## (110) Ni5Pt surface [C2/m], outermost layer a half-occupied layer of Ni, subsurface Ni, Ni and Pt
r²SCAN results
outward displacement of the outermost Ni atoms relative to the slab centre: -0.21 Å

## (0001) BPt surface [P-3m1], outermost layer Pt, subsurface B
r²SCAN results
outward displacement of the outermost Pt atoms relative to the slab centre: -0.07 Å

## (111) B2 AlIr surface [Pm-3m], outermost layer a half-occupied layer of Ir, subsurface Al
r²SCAN results
outward displacement of the outermost Ir atoms relative to the slab centre: -0.29 Å

## (010) Ga2La3Ni4 surface [C2/m], outermost layer Ga2La3Ni4, subsurface Ga2La3Ni4
r²SCAN results
outward displacement of the outermost Ga atoms relative to the slab centre: -0.03 Å

## (0001) TiP-type AsZr surface, outermost layer a half-occupied layer of As, subsurface Zr
r²SCAN results
outward displacement of the outermost As atoms relative to the slab centre: -0.06 Å

## (021) MgNi2O5 surface [Cmcm], outermost layer a half-occupied layer of Ni, subsurface a half-occupied layer of Mg, a half-occupied layer of O, a half-occupied layer of O, a half-occupied layer of O, a half-occupied layer of O, a half-occupied layer of Mg, a half-occupied layer of Ni and O
r²SCAN results
outward displacement of the outermost Ni atoms relative to the slab centre: -0.11 Å

## (101) Pt4Rh surface [I4/m], outermost layer a half-occupied layer of Rh, subsurface Pt
r²SCAN results
outward displacement of the outermost Rh atoms relative to the slab centre: -0.26 Å

## CdPo [F-43m], (100) surface, ending in half a plane of Cd over Po
r2SCAN+rVV10 results
outward displacement of the outermost Cd atoms relative to the slab centre: -1.67 Å

## InGaO2 [R-3m], (01-12) surface, ending in O over InGa
r²SCAN results
outward displacement of the outermost O atoms relative to the slab centre: 0.00 Å

## (111) Heusler Ag2GdIn surface, outermost layer a half-occupied layer of In, subsurface Ag
r²SCAN results
outward displacement of the outermost In atoms relative to the slab centre: -0.27 Å

## (10-14) ScSn2YZn2 surface [P6_3/mmc], outermost layer Zn, subsurface Sn
r²SCAN results
outward displacement of the outermost Zn atoms relative to the slab centre: -0.43 Å

## (111) B1 NdP surface, outermost layer a half-occupied layer of Nd, subsurface P
r²SCAN results
outward displacement of the outermost Nd atoms relative to the slab centre: -0.36 Å

## (0001) Nb3PbS6 surface [P6_3/mcm], outermost layer a half-occupied layer of Pb, subsurface 3 S
r²SCAN results
outward displacement of the outermost Pb atoms relative to the slab centre: -0.42 Å

## (0001) O12TaY6 surface [R-3], outermost layer 3 O, subsurface 3 O and 3 Y
r²SCAN results
outward displacement of the outermost O atoms relative to the slab centre: -0.10 Å

## (11-2) La5Nb2O12 surface [C2/m], outermost layer O, subsurface NbO4
r²SCAN results
outward displacement of the outermost O atoms relative to the slab centre: -0.25 Å

## (01-13) CSc2 surface [P-3m1], outermost layer Sc, subsurface C
r²SCAN results
outward displacement of the outermost Sc atoms relative to the slab centre: -0.12 Å